Computed values

r2SCAN+rVV10 with HSE06 band edges gives the Ca₄As₂O(001) [I4/mmm]/CaSb₂O₆(101̄2) [P3̄1m] heterointerface a band offset VBM(film) − VBM(substrate) of 3.92 eV and a band offset CBM(film) − CBM(substrate) of 0.98 eV.